Calculated properties

OH-terminated α-cristobalite SiO2(101) with 4.9 single Si-OH groups per nm², band of the bend of CH bonded to two C and Ru (the lower in wavenumber of 2 such; one mode per cell) at the reacting site after the step O-H* + Ru(EtCp)(dmpd) → O-Ru(dmpd)* + EtCpH (dmpd = 2,4-dimethylpentadienyl), in-plane cell area of 1.6 nm²; GGA-PBEsol (remark: such values missed their lab check in r2SCAN+rVV10; the product may have lower forms); vibrational frequency in the harmonic approximation: 898 cm^-1
Si(111), with one OH on each top Si atom, band of the symmetric Si-O stretch of O bonded to two Si (mixed with the symmetric Si-C stretch of CH3 bonded to Si; one mode per cell) at the reacting site after the step O-H* + SiMe3(NMe2) → O-SiMe3* + HNMe2, 1.2 nm² cell; rev-vdW-DF2 (remark: an idealized termination; the product may have lower forms); vibrational frequency in the harmonic approximation: 504 cm^-1
hexagonal La2O3 (space group P-3m1), vacancy of O next to interstitial H, charge +1, at a 6-fold site of O, D3d symmetry, local vibrational mode: the 2nd highest of 2, 2-fold degenerate; HSE06 at r²SCAN's lattice (remark: the H fills the vacancy); harmonic vibrational frequency (70-site supercell, single k-point): 734 cm^-1
cubic copper(I) oxide (space group No. 224), pair made of Na replacing Cu and a H interstitial defect (Na_Cu–H_i), charge +1, C1 symmetry, local vibrational mode: the 6th highest of 6, mostly of atoms other than the defect's H, in a phonon gap; r²SCAN (remark: its lab check passed, but had no case like this; the structure may be metastable in r2SCAN; may lie within the host's longitudinal optical band); vibrational frequency in the harmonic approximation: 373 cm^-1
Ru(0001) surface with a (2×2) overlayer of O in hcp hollows at 0.25 ML coverage, band of the rock of CH3 bonded to N (mixed with the antisymmetric N-C stretch of CH3 bonded to N; the 2nd highest in wavenumber of 3 such; 12 modes per cell) at the reacting site after the step Hf(NMe2)4 → Hf(NMe2)3* + NMe2*, in-plane cell area of 1.0 nm²; rev-vdW-DF2 (remark: such values missed their lab check in r2SCAN+rVV10; the product may have lower forms); harmonic vibrational frequency (intensity-weighted average): 1080 cm^-1
4H-silicon carbide (space group No. 186), pair made of Ga replacing Si and Mg replacing Si (Ga_Si–Mg_Si), 4H polytype, charge 0, Cs symmetry, local vibrational mode: the 3rd highest of 3, mostly of atoms other than the defect's Mg, in a phonon gap; RPBE at r²SCAN's lattice (remark: its lab check passed, but had no case like this); vibrational frequency in the harmonic approximation: 642 cm^-1
beta-gallium(III) oxide (space group No. 12), pair made of Si replacing Ga and an O interstitial (Si_Ga–O_i), charge +1, at a 4-fold site of Ga and a 3-fold site of O, Cs symmetry, local vibrational mode: the highest of 5, mainly a stretch of O-O; HSE06 at r²SCAN's lattice (remark: its lab check passed, but had no case like this); vibrational frequency in the harmonic approximation: 1149 cm^-1
GaN(10-10), with one NH2 on each top Ga and one H on each top N, band of the wag of NH2 bonded to Ga (2 modes per cell) at the reacting site before the step N-H* + SiMe3(NMe2) → N-SiMe3* + HNMe2, 1.0 nm² cell; rev-vdW-DF2; harmonic vibrational frequency (intensity-weighted average): 705 cm^-1
bare Au(111) surface, band of the antisymmetric Si-C stretch of CH3 bonded to Si (mixed with the rock of CH3 bonded to Si; one mode per cell) at the reacting site after the step SiMe3(NMe2) → SiMe3* + NMe2*, in-plane cell area of 1.2 nm²; rev-vdW-DF2 (remark: such values missed their lab check in r2SCAN+rVV10; the real surface's full reconstruction is left out; the product may have lower forms); vibrational frequency in the harmonic approximation: 659 cm^-1
c-indium(III) oxide, pair made of C replacing O and Ga replacing In (C_O–Ga_In), charge +2, C1 symmetry, local vibrational mode: the 2nd highest of 3 found about its light atoms; HSE06 at r²SCAN's lattice (remark: its lab check passed, but had no case like this); vibrational frequency in the harmonic approximation: 1438 cm^-1
hydroxylated alpha-Al2O3 (0001) carrying 15.3 × 10¹⁴ bridging OH/cm², band of the C-C stretch of CH2 bonded to C and Si (mixed with the C-C stretch of CH3 bonded to C; rock of CH3 bonded to C; the lower in wavenumber of 2 such; one mode per cell) at the reacting site after the step O-H* + Si(nPr)Cl3 → O-Si(nPr)Cl2* + HCl, in-plane cell area of 1.4 nm²; GGA-PBEsol (remark: such values missed their lab check in r2SCAN+rVV10; the product may have lower forms); vibrational frequency in the harmonic approximation: 886 cm^-1
aluminum nitride, pair made of Ge replacing Al and a H interstitial defect (Ge_Al–H_i), charge 0, Cs symmetry, local vibrational mode: the highest of 3, mainly a stretch of Ge-H; HSE06 at r²SCAN's lattice; vibrational frequency in the harmonic approximation: 1708 cm^-1
bare Ir(111) surface, band of the rock of CH3 bonded to Si (the 3rd highest in wavenumber of 3 such; one mode per cell) at the reacting site after the step SiMe3* → SiMe2* + Me* (earlier: SiMe3(NMe2) dissociates at its bond to NMe2), in-plane cell area of 1.0 nm²; r²SCAN+rVV10 (remark: such values missed their lab check in r2SCAN+rVV10; the product may have lower forms); vibrational frequency in the harmonic approximation: 695 cm^-1; harmonic wavenumber with deuterium substituted for hydrogen: 527 cm^-1
amorphous Si3N4 at surface coverages of 4.3 nm⁻² for NH2 and 4.3 nm⁻² for NH, band of the bend of NH bonded to Hf and Si (mixed with the Si-N stretch of NH bonded to Hf and Si; Hf-N stretch of NH bonded to Hf and Si; one mode per cell) at the reacting site after the step N-H* + HfCl4 → N-HfCl3* + HCl, in-plane cell area of 1.2 nm²; r²SCAN+rVV10 (remark: such values missed their lab check in r2SCAN+rVV10; one small patch, and a learned potential made the glass; the product may have lower forms); vibrational frequency in the harmonic approximation: 940 cm^-1
hydroxylated (-111) face of monoclinic-phase ZrO2 with bridge-bonded OH at an areal density of 4.5 nm⁻², band of the bend of OH bonded to Hf and two Zr (the lower in wavenumber of 2 such; one mode per cell) at the reacting site after the step O-HfCl3* + H2O → O-HfCl2(OH)* + HCl (earlier: HfCl4 binds at O-H and loses Cl as HCl), in-plane cell area of 1.3 nm²; r²SCAN+rVV10 (remark: such values missed their lab check in r2SCAN+rVV10; the product may have lower forms); vibrational frequency in the harmonic approximation: 620 cm^-1
Ge(100)-(2×1) surface made up of H–Ge–Ge–OH dimers with all OH groups on one side of the row, band of the rock of CH3 bonded to C (mixed with the rock of CH3 bonded to N; C-C stretch of CH3 bonded to C; the higher in wavenumber of 2 such; 4 modes per cell) at the reacting site after the step O-H* + Hf(NEtMe)4 → O-Hf(NEtMe)3* + HNEtMe, in-plane cell area of 1.3 nm²; GGA-PBEsol (remark: the product may have lower forms); harmonic vibrational frequency (intensity-weighted average): 1048 cm^-1
a-InGaZnO4 surface at a coverage of 6.9 OH/nm², band of the torsion of OH bonded to Si (mixed with the bend of OH bonded to two Zn; bend of OH bonded to Ga and In; one mode per cell) at the reacting site after the step O-SiH3* + H2O → O-SiH2(OH)* + H2 (earlier: SiH3(NiPr2) binds at O-H and loses NiPr2 as HNiPr2), in-plane cell area of 1.2 nm²; rev-vdW-DF2 (remark: such values missed their lab check in r2SCAN+rVV10; one small patch, and a learned potential made the glass; the product may have lower forms); vibrational frequency in the harmonic approximation: 854 cm^-1
orthorhombic hafnia (space group No. 29), pair made of La replacing Hf and a H interstitial defect (La_Hf–H_i), charge 0, C1 symmetry, local vibrational mode: the highest of 2, mainly a stretch of O-H; RPBE at r²SCAN's lattice; vibrational frequency in the harmonic approximation: 3492 cm^-1
2H-WS2 (space group P63/mmc), N on S's site next to N on S's site, 2H polytype, at the measured lattice, charge 0, Cs symmetry, local vibrational mode: the 4th highest of 8, shared by the defect's N and N; r²SCAN; vibrational frequency in the harmonic approximation: 593 cm^-1; harmonic vibrational wavenumber after double ¹⁴N → ¹⁵N substitution of the defect's two N atoms: 574 cm^-1
indium phosphide, P interstitial (P_i), charge +1, Cs symmetry, local vibrational mode: the 6th highest of 7 found about its light atoms, mostly of atoms other than the defect's P, in a phonon gap; r²SCAN (remark: its lab check passed, but had no case like this); vibrational frequency in the harmonic approximation: 257 cm^-1
Si0.5Ge0.5(100) in which the dimer Si carries OH and the dimer Ge carries H, alternating sides along the row, band of the Ge-H stretch of GeH bonded to three Si (one mode per cell) at the reacting site after the step O-H* + SiMe3(NMe2) → O-SiMe3* + HNMe2, in-plane cell area of 1.2 nm²; rev-vdW-DF2 (remark: one random arrangement of the alloy; the product may have lower forms); vibrational frequency in the harmonic approximation: 1995 cm^-1
2H-MoS2 (space group P63/mmc), O on S's site next to Ti on Mo's site, 2H polytype, at the measured lattice, charge 0, Cs symmetry, local vibrational mode: the highest of 4; r²SCAN; vibrational frequency in the harmonic approximation: 561 cm^-1; ω_harm (¹⁶O→¹⁸O at defect O): 535 cm^-1
bare Mo(110) surface, band of the antisymmetric C-H stretch of CH3 bonded to C (the 3rd highest in wavenumber of 3 such; one mode per cell) at the reacting site after the step ZnEt2 → ZnEt* + Et*, in-plane cell area of 1.1 nm²; GGA-PBEsol (remark: such values missed their lab check in r2SCAN+rVV10; the product may have lower forms); vibrational frequency in the harmonic approximation: 2969 cm^-1
InAs(110) (bare), band of the Mo-Cl stretch of Cl bonded to Mo (one mode per cell) at the reacting site after the step MoO2Cl2 → MoO2Cl* + Cl*, in-plane cell area of 1.6 nm²; r²SCAN+rVV10 (remark: the product may have lower forms); vibrational frequency in the harmonic approximation: 446 cm^-1
bare Al(111), band of the Al-Cl stretch of Cl bonded to Al and Mo (mixed with the Mo-Cl stretch of Cl bonded to Mo; one mode per cell) at the reacting site after the step MoO2Cl2 → MoO2Cl* + Cl*, 1.1 nm² cell; r²SCAN+rVV10 (remark: such values missed their lab check in r2SCAN+rVV10; the product may have lower forms); vibrational frequency in the harmonic approximation: 364 cm^-1
zircon-type hafnium silicate, pair made of Al replacing Si and N replacing O (Al_Si–N_O), charge +3, C1 symmetry, local vibrational mode: the only one, mainly a stretch of O-N; RPBE at r²SCAN's lattice (remark: its lab check passed, but had no case like this); vibrational frequency in the harmonic approximation: 1742 cm^-1
W(110)-(2×1)-O with O in threefold hollows at half-monolayer coverage, band of the Hf-Cl stretch of Cl bonded to Hf (one mode per cell) at the reacting site after the step HfCl4 → HfCl3* + Cl*, in-plane cell area of 1.1 nm²; GGA-PBEsol (remark: such values missed their lab check in r2SCAN+rVV10; the product may have lower forms); vibrational frequency in the harmonic approximation: 374 cm^-1
GaAs(110) (bare), band of the Ga-O stretch of O bonded to Ga and Mo (mixed with the skeletal bend at Mo bonded to As, Cl and two O; skeletal bend at Ga bonded to three As and O; one mode per cell) at the reacting site after the step MoO2Cl2 → MoO2Cl* + Cl*, in-plane cell area of 1.4 nm²; rev-vdW-DF2 (remark: the product may have lower forms); vibrational frequency in the harmonic approximation: 310 cm^-1
HZO (space group No. 7), pair made of Si replacing Hf and Sr replacing Hf (Si_Hf–Sr_Hf), polar orthorhombic phase, Hf and Zr in alternate (001) planes, charge -2, C1 symmetry, local vibrational mode: the highest of 3; RPBE at r²SCAN's lattice (remark: its lab check passed, but had no case like this); vibrational frequency in the harmonic approximation: 854 cm^-1